DFT results

When an In atom (bonded to 6 O; to 5 O without the defect; 3.08 Å from the defect) at interstitial H (charge -1; as a hydroxyl; nearest metals Ga at 2.3 Å, Ga at 2.5 Å, In at 2.5 Å, Ga at 2.9 Å and In at 3.0 Å) in non-crystalline In-Ga oxide of metal composition In:Ga = 1:2 is calculated with HSE06 on r²SCAN geometries (remark: such values missed their lab check, which had only other elements; a learned potential made the glass; metals trap two of the electrons, and in HSE06 such forms are almost never as stable as charge +1; includes a lasting rearrangement of the glass), the indium-115 quadrupolar coupling C_Q is -290 MHz.
We ran transition-state theory on HSE06-D3(BJ)//r²SCAN+rVV10 with a ωB97M-V cluster correction on the reaction N-H* + Si(NCO)4 → N-Si(NCO)3* + HNCO (first ligand exchange) on β-Si3N4(0001) with 6.0 NH2 and 6.0 NH per nm² (1.50 nm² cell) (remark: r2SCAN+rVV10 missed its lab check on barriers) and found that its log_10 k(100 °C) for barrier crossing by the adsorbed reactant (k in s⁻¹) is 9.9, its log_10 k(200 °C) for barrier crossing by the adsorbed reactant (k in s⁻¹) is 10.5, its log_10 k(300 °C) for barrier crossing by the adsorbed reactant (k in s⁻¹) is 10.8 and its log_10 k(400 °C) for barrier crossing by the adsorbed reactant (k in s⁻¹) is 11.1.
We ran r²SCAN ΔSCF on r²SCAN+rVV10 geometries on a surface Hf atom (bonded to 6 O, and to C of the adsorbate; 1.1 Å below the adsorbate-free surface's top heavy atom) beside intact adsorbed CO on clean monoclinic HfO2(-111) slab (coverage = 0.76/nm2) (remark: its lab check passed, but had no case like this; its calibration, in a metal, may not carry over; less sure for a transition metal in a compound) and found that its Hf 4f7/2 BE (vs. E_vac of the adsorbate-free surface, one-point calibration to experiment) is 21.83 eV.
We ran r²SCAN+rVV10 on monolayer WS2 with an adsorbed Zn_6 cluster (most stable isomer not lying flat on the surface) and found that its minimum Zn–Zn distance within the cluster is 2.53 Å, its nearest-neighbor distance to a surface S atom is 2.94 Å, its net atomic charge summed over the cluster, Bader method is 0.38 e, its Hirshfeld net spin population N↑ − N↓ of the cluster is 0.0 μB and its cluster adhesion energy referenced to the unrelaxed gas-phase cluster in its supported shape (positive means bound) is 1.10 eV.
We ran LDA on PBEsol geometries on randomly placed Ni atoms on Cu sites in copper (Fm-3m) (c = 5.8/100 per lattice site) and found that its g(E_F), electronic density of states per atom at the Fermi level is 0.32 states/(eV atom).
We ran r2SCAN on a Si vacancy near the interface of coherently strained Ge on Si(001) (site with 4 bonded Si neighbours, 4.8 Å into Si from interface 1) (remark: one site in one model; the same calculation in HSE06 missed its lab check) and found that its Hubbard U of the defect level, U_eff, with q = -1 as the middle charge state is 0.09 eV and its Hubbard U of the defect level, U_eff, with q = -2 as the middle charge state is 0.71 eV.
When the reaction MoO2(acac)2* → MoO2(CH3C(O)CC(CH3)O)(acac)* + H* on Mo(110) precovered with 14.3 Zn per nm² (1.75 nm² cell, acac: acetylacetonate) is calculated with harmonic transition-state theory on optB88-vdW//rev-vdW-DF2 (remark: the same calculation in rev-vdW-DF2 missed its lab check on clean surfaces' barriers; may be too fast, as any rise to the separated fragments isn't counted), the log10 k_fwd (s⁻¹) at 200 °C is -8.0, the log10 k_fwd (s⁻¹) at 300 °C is -4.4, the log10 k_fwd (s⁻¹) at 400 °C is -1.8 and the log₁₀ of the surface reaction probability per collision from the gas phase at 300 °C is -6.6.
When an O atom (bonded to 2 In and 2 Zn; 3.71 Å from the defect) at an O vacancy (charge 0; the missing O was bonded to 2 In and 1 Ga; nearest metals In at 1.6 Å, Ga at 1.7 Å, In at 2.4 Å, Zn at 3.3 Å and In at 3.6 Å) in a-InGaZnO (In:Ga:Zn = 5:1:6) is calculated with r2SCAN (remark: such values missed their lab check; a learned potential made the glass; it may ionize in a larger cell), the oxygen-17 quadrupolar coupling C_Q is 4.53 MHz and the electric field gradient asymmetry parameter is 0.34.
We ran ωB97M-V//ωB97X-D3(BJ) on the gas-phase dissociative electron attachment e⁻ + InCp3 → InCp2⁻ + Cp (remark: not checked against measurements) and found that its 0 K thermochemical limit for the reaction is -0.85 eV.
We ran r2SCAN on Cd migration by the vacancy mechanism in RuAl (Pm-3m) (on Al's site, paired with a vacancy of Al, rich limits set by the pure elements or spontaneous vacancies, ignoring other compounds) (remark: this method missed its lab check; a structure wasn't relaxed in its final electronic state; an upper bound; the vacancy wasn't relaxed in its final electronic state; diffusion in real samples may be far faster) and found that its Ru-rich activation energy for diffusion via equilibrium vacancies is 5.47 eV and its Al-rich activation energy for diffusion via equilibrium vacancies is 6.90 eV.
When an Al vacancy near the interface of pseudomorphic Al0.5Ga0.5N on GaN(0001) (1.0 Å into the Al0.5Ga0.5N from interface 2, the N face, (000-1), of GaN against Al0.5Ga0.5N, at a site bonded to 4 N) is calculated with HISS (remark: one site in one model; the same calculation in HSE06 missed its lab check), the Hubbard U of the defect level, U_eff, with q = -1 as the middle charge state is 0.61 eV and the Hubbard U of the defect level, U_eff, with q = -2 as the middle charge state is 0.40 eV.
We ran r2SCAN on an O atom (bonded to 1 In and 2 Ga; 3.76 Å from the defect) at an O vacancy holding one H (charge +1; as H on metal; the missing O was bonded to 1 In, 2 Ga and 1 Zn; nearest metals Ga at 1.8 Å, Zn at 2.2 Å, In at 2.4 Å, Ga at 3.1 Å and Zn at 3.5 Å) in amorphous In-Ga-Zn oxide (In:Ga:Zn = 2:3:1) (remark: not checked against measurements; a learned potential made the glass; includes a lasting rearrangement of the glass; without the cell's charged background, about 0.2 eV higher per unit of positive charge; with the core hole its sign may differ) and found that its ΔE_B(O 1s, initial state) with respect to the pristine-film O average is -0.22 eV and its initial-state ΔBE(O 1s) vs. the same atom without the defect is 0.04 eV.
When 2H-WS2:Se (P63/mmc, [Se] = 7.7×10²⁰ cm⁻³, 2.08% of S sites) (layered bulk, periodic dopants (q = 0), undoped r2SCAN+rVV10 cell, w/o SOC) is calculated with r²SCAN on r²SCAN+rVV10 geometries (remark: not checked against measurements), the doping-induced valence band edge shift (aligned at the host cores) is -0.002 eV, the unfolded spectral weight of the valence band maximum is 100 %, the proportion of the VBM wavefunction residing on Se is 0.5 %, the energy shift of the bottom of the conduction band on doping, with the cores of the host atoms lined up is -0.010 eV, the unfolded weight at the conduction band edge E_c is 100 % and the Se-projected weight of the conduction-band edge is 1.3 %.
When the reaction Ir(C2H4)2(acac)* → Ir(CH3C(O)CC(CH3)O)(C2H4)2* + H* on Ir(211) precovered with 7.7 NH per nm² (1.82 nm² cell, acac: acetylacetonate) is calculated with RPBE//rev-vdW-DF2 (remark: the barrier may be far too high, as the path may not begin at the reactant's lowest pose), the E_TS − E(gas-phase reactant) is 3.62 eV.
When the SiI3OCH(CH2N(CH3)2)(CH3)* → dmap* + SiI3* step on NiSi(010) (Ni/Si termination, axes b < a < c) (dmap: 1-dimethylamino-2-propoxide) is calculated with harmonic transition-state theory on optB88-vdW//rev-vdW-DF2 (remark: the same calculation in rev-vdW-DF2 missed its lab check on barriers; the surface itself rearranges; the path may rise further; it probably has a faster way to split; only an estimate, as no saddle converged), the log10 k_fwd (s⁻¹) at 200 °C is 11.3, the log10 k_fwd (s⁻¹) at 300 °C is 11.6 and the log10 k_fwd (s⁻¹) at 400 °C is 11.8.
We ran r2SCAN on an O atom (bonded to 2 In and 2 Ga; 2.44 Å from the defect) at an O vacancy holding two H (charge 0; as two H on metals; the missing O was bonded to 1 In and 2 Ga; nearest metals Ga at 2.1 Å, In at 2.1 Å, Ga at 2.4 Å, Ga at 3.2 Å and In at 3.7 Å) in a-InGaZnO (In:Ga:Zn = 3:2:1) (remark: such values missed their lab check; a learned potential made the glass) and found that its oxygen-17 quadrupolar coupling C_Q is 2.79 MHz and its electric field gradient asymmetry parameter is 0.86.
When interstitial Cu near the interface of amorphous Al2O3 on amorphous InGa3Zn2O8 (1.0 Å into the amorphous InGa3Zn2O8 from interface 2, bonded to 4 O at charge +3, bonded to 2 O at charge +1) is calculated with HISS (remark: one site in one model; the glass itself may hold the carrier; includes a wider rearrangement of the stack; the defect moves or rebonds away from this site; not converged with the cell's size), the (+3/+2) charge transition level above the a-InGa3Zn2O8 VBM is 0.49 eV and the (+2/+1) charge transition level above the a-InGa3Zn2O8 VBM is 3.21 eV.
When a Cl atom (bonded to 3 Pt of the surface) of adsorbed atomic Cl on bare Pt(111) (coverage 0.94 per nm²) is calculated with r²SCAN on r²SCAN+rVV10 geometries, the Q_Bader of Cl (ground state) is -0.30 e, the Bader charge of Cl with the core hole (hole charge included) is 0.04 e and the adsorbate Bader electron gain in the core-hole state (overstates charge transfer) is 0.67.
When Ir on Si's site at the 90° Shockley partial in silicon (Fd-3m) (Burgers vector 1/6⟨112⟩, line along ⟨110⟩, glide plane (111), core structure: glide set, with the double-period reconstruction, one defect per 15.4 Å of line) is calculated with dielectric-dependent r²SCAN hybrid on r²SCAN geometries (remark: the same calculation in r2SCAN missed its lab check), the binding energy to the dislocation (positive = attractive) for a mid-gap Fermi level, charge state -1 at the core and +1 in the bulk is 0.78 eV.
When the reaction of SiH(CH3)2(OH) with H2O to form SiH(CH3)(OH)2 and CH4 in the gas phase is calculated with ωB97X-D3(BJ), the S(TS) − S(separated reactants) at 298 K and 1 bar on the singlet spin surface is -166.7 J/(mol K) and the ZPE correction to the singlet barrier height measured from the isolated reactants is 2.3 kJ mol⁻¹.
When a top Al atom (originally bonded to 5 F) carrying 2 tfac (the surface has 2 F fewer; tfac = trifluoroacetylacetonate) on (01-12) surface of α-AlF3 at its pentacoordinate site (1.92 nm² surface cell) is calculated with r²SCAN+rVV10 (remark: a state may be metastable), the Bader charge on Al is 2.66 e, the Q_Bader(ligands, total) is -1.71 e, the outward atomic displacement of Al is 0.32 Å, the shortest Al–surface bond length is 1.77 Å and the number of surface bonds retained by the Al atom is 4.
We ran LAK on r²SCAN geometries on a Ga atom (bonded to 5 O; 3.72 Å from the defect) at interstitial H (charge -1; as a hydroxyl; nearest metals Ga at 2.4 Å, Ga at 2.6 Å, Zn at 2.6 Å, Ga at 2.7 Å and Zn at 2.9 Å) in non-crystalline Ga-Zn oxide of metal composition Ga:Zn = 5:1 (remark: such values missed their lab check; a learned potential made the glass; metals trap two of the electrons; includes a lasting rearrangement of the glass) and found that its ⁷¹Ga quadrupole coupling constant (C_Q) is 21.8 MHz.
When the reaction Mo(CH3C(CH2)(CH3)N)((CH3)3CN)(N(CH3)2)2* → Mo((CH3)3CN)(N(CH3)2)2* + CH3C(CH2)(CH3)N* on Si-terminated Mo5Si3(110) is calculated with harmonic transition-state theory on rev-vdW-DF2 (remark: this method missed its lab check on barriers), the log10 k_fwd (s⁻¹) at 200 °C is 2.6, the log10 k_fwd (s⁻¹) at 300 °C is 4.9, the log10 k_fwd (s⁻¹) at 400 °C is 6.5 and the log10 of the reverse rate constant in s⁻¹ at 300 °C, per site at unit coverages is -6.9.
When substitutional Re on the Ga site in α-gallium nitride (charge +2, spin 1, about C3v symmetry, nucleus: Ga with 4 N at 1.93 to 2.03 Å, 3.27 Å from the atom with the most spin, mean of 3 alike) is calculated with HSE06, the ⁶⁹Ga quadrupolar coupling constant C_Q is 26.6 MHz, the asymmetry parameter η is 0.01, the N↑ − N↓ in the atom's Voronoi cell is 0.013 electrons, the N_s↑ − N_s↓ in the atom's PAW sphere is 0.003 electrons, the l = 1 component of the spin population in the atom's PAW sphere is 0.009 electrons and the d-orbital spin population in the atom's PAW sphere is 0.003 electrons.
We ran LAK on r²SCAN geometries on an O atom (bonded to 2 Ga and 1 Zn; 3.06 Å from the defect) at an O vacancy (charge 0; the missing O was bonded to 2 Ga and 1 Zn; nearest metals Zn at 1.6 Å, Ga at 1.7 Å, Ga at 2.3 Å, Ga at 2.8 Å and Zn at 3.7 Å) in amorphous In-Ga-Zn oxide (In:Ga:Zn = 1:2:1) (remark: such values missed their lab check; a learned potential made the glass) and found that its oxygen-17 quadrupolar coupling C_Q is 5.37 MHz.
When a Si dangling bond with three N back-bonds plus an added H atom near the interface between Si3N4 and the polar faces of GaN (Si3N4/GaN interface #2 (N-polar, (000-1)), 1.0 Å on the amorphous Si3N4 side) is calculated with HISS (remark: one site in one model; shallow levels aren't counted; a lower structure may be missing; a form with H as a separate proton is probably lower), the defect charge q stable over the whole GaN bandgap is 0.00 e.
We ran r²SCAN ΔSCF on a defect pair of substitutional Ti on the Ga site and substitutional C on the O site in beta-gallium oxide (charge +1, on the O site with 3 Ga at 1.84 to 1.94 Å and the Ga site with 6 O at 1.94 to 2.07 Å, atom: Ti with 5 O at 1.90 to 2.14 Å and 1 C at 2.04 Å, part of the defect) (remark: such values missed their lab check, which had only other elements) and found that its Ti 2p core-level binding energy shift relative to substitutional Ti on the Ga site in charge state +1 is -1.25 eV, its initial-state contribution to the Ti 2p core-level shift relative to substitutional Ti on the Ga site in charge state +1 is -1.09 eV and its final-state screening term in ΔE_B(Ti 2p) relative to Ti_Ga(q = +1) is -0.16 eV.
We ran DD-r²SCAN on Cu on Si's site in 3C-SiC (F-43m) (net spin 3 μB at charge 0 and 2 μB at charge -1) (remark: the spin is unsure; the carrier changes its orbital on the way; from an extrapolated curve; such barriers missed their lab check, and real ones can be far lower) and found that its classical activation energy for electron capture at charge 0, from the CC diagram is 0.58 eV and its classical barrier to hole trapping by the defect in charge state -1, from configuration-coordinate curves is 1.59 eV.
When interstitial Sn in a-SiCN:H with 21 at.% H (q = +1, E_F = E_g/2 above the VBM, average of the lowest-energy sites of all cells) is calculated with r2SCAN (remark: not checked against measurements; the glass is a bond-switching model; the guest binds to a flaw of the glass in some cells; the glass settled further in some cells; charge or spin leaves the guest in some cells), the heat of solution relative to bulk Sn is 2.36 eV and the solution energy relative to a free Sn atom is -0.77 eV.
We ran r2SCAN on a defect pair of substitutional W on the Hf site and substitutional Ga on the Hf site in HZO (Pc) (atomically ordered alloy, global-minimum geometry for each charge state q) (remark: not checked against measurements) and found that its relaxation volume for q = +1, E_F at the VBM is -5.4 Å3, its charge-state +1 relaxation volume, Fermi level pinned to the conduction band edge is -3.3 Å3, its change in formation energy per unit tensile biaxial strain in the (001) plane for charge state +1 with the Fermi level at the valence band maximum is 57 meV/% and its slope of defect formation energy vs. tensile strain, uniaxial stress along [100], charge +1, Fermi level at the valence band edge is -45 meV/%.
When a defect pair of substitutional Zr on the Si site and substitutional S on the O site in alpha-quartz silica (P3221) (charge +1, spin 1/2, about C1 symmetry, nucleus: O with 2 Si at 1.61 to 1.62 Å, 3.24 Å from the atom with the most spin) is calculated with HSE06, the Fermi contact hyperfine coupling a_iso of ¹⁷O is -7.42 MHz, the A_dip(¹⁷O) (A∥ = A_iso + 2A_dip) is -2.13 MHz, the quadrupolar coupling constant χ of oxygen-17 is -5.38 MHz, the asymmetry parameter η is 0.24, the N↑ − N↓ in the atom's Voronoi cell is 0.017 electrons and the N_s↑ − N_s↓ in the atom's PAW sphere is 0.001 electrons.
When an In atom (neighbours O at 2.06, 2.11, 2.14, 2.26 and 2.38 Å; nearest metal In at 3.37 Å; 3.55 Å from the defect) at an O vacancy (charge +2; the missing O was bonded to 4 In; nearest metals In at 2.3 Å, In at 2.5 Å, In at 2.7 Å, In at 2.8 Å and Zn at 3.1 Å) in non-crystalline In-Zn oxide of metal composition In:Zn = 1:1 is calculated with LAK ΔSCF on r²SCAN geometries (remark: not checked against measurements; a learned potential made the glass; includes a lasting rearrangement of the glass; without the cell's charged background, about 0.2 eV higher per unit of positive charge), the indium 3d core-level binding energy minus its mean value in the film without defects is 0.50 eV.